Computed values

1. amorphous oxide of In and Ga in the atomic ratio 3:1, O atom (bonded to 2 In and 1 Ga; to 2 In and 2 Ga without the defect; 2.43 Å from the defect) at interstitial H (charge -1; as H on metal; nearest metals In at 1.7 Å, In at 2.1 Å, In at 2.9 Å, Ga at 3.0 Å and In at 3.6 Å): LAK on r²SCAN geometries (remark: such values missed their lab check; a learned potential made the glass; usually not the lowest form at this charge; includes a lasting rearrangement of the glass) ¹⁷O quadrupole coupling constant (C_Q) 4.14 MHz
2. gas-phase reaction SnCl2 + HBr → SnBrCl + HCl: ωB97M-V//ωB97X-D3(BJ) (remark: this method missed its lab check on activation energies; the saddle lies below the separated products) activation enthalpy ΔH‡ at 298 K for the singlet pathway from isolated reactants -11.7 kJ/mol
3. reactant complex of the gas-phase ligand exchange Pt(CH3)2(cod) + Al(N(CH3)2)3 → Pt(N(CH3)2)(CH3)(cod) + Al(N(CH3)2)2(CH3), singlet; cod: 1,5-cyclooctadiene: r²SCAN-D4//ωB97X-D3(BJ) (remark: not checked against measurements) ΔH_298 with respect to the isolated reactants -30.3 kJ/mol
4. Ru substituting for Cu at the (211) twin boundary in θ-CuAl2, A = 0.74 nm² per solute: RPBE (remark: not checked against measurements) change in ideal work of separation per segregant atom, Rice-Wang thermodynamic model, segregant at its most favourable site on either fracture surface (negative if embrittling) 0.04 eV
5. pristine Si(001)(2×1), band of the rock of AsH2 bonded to Si (one mode per cell) at the reacting site after the step AsH3(g) → AsH2* + H* (at the two atoms of one dimer (bare Si and bare C)), 2.4 nm² surface cell: PBEsol (remark: not checked against measurements; the product may have lower forms) infrared intensity per cell for polarization perpendicular to the surface 0.0 km/mol
6. bare β-Si3N4 (0001) surface, As atom (in AsH; bonded to H, and to N and Si of the surface) of reacted AsH3 (split into AsH (on N and Si), H (on Si) and H (on N)), coverage 0.67 × 10¹⁴ cm⁻²: r²SCAN ΔSCF on r²SCAN+rVV10 geometries (remark: not checked against measurements; the surface is metastable, as it has a lower form; other products may be lower) shift in As 3d5/2 core ionisation energy relative to arsenic attached to 3 H in AsH3 gas -1.24 eV, As 3d5/2 XPS shift due to initial-state effects, relative to As with 3 bonded H neighbors in AsH3 vapor 0.99 eV, final-state term of ΔBE(As 3d5/2) vs. gas-phase AsH3 (reference As bonded to 3 H) -2.23 eV
7. gaseous Ta(NtBu)(NMe2)3, name: (tert-butylimido)tris(dimethylamido)tantalum: binary-encounter-Bethe (BEB) theory on G0W0 levels//ωB97X-D3(BJ) (remark: not checked against measurements) peak electron-impact total ionization cross section (TICS) 46.8 Å², peak position of the electron-impact ionization cross section 72 eV
8. the transition state of the gas-phase reaction Mo(MeCp)(CO)(NO) + Si(OH)(CH3)(OSiH3)2 → MoH(OSi(CH3)(OSiH3)2)(MeCp)(CO)(NO), singlet path; second reactant: a molecular model of a silanol beside a methyl; surface modeled: a low-k organosilicate: ωB97X-D3(BJ) H···O separation in the bond undergoing cleavage 1.37 Å, MBO of the breaking H–O bond 0.27, forming Mo–H bond length 1.75 Å, MBO(Mo···H) for the bond being formed 0.46, forming Mo–O bond length 2.15 Å, MBO(Mo···O) for the bond being formed 0.46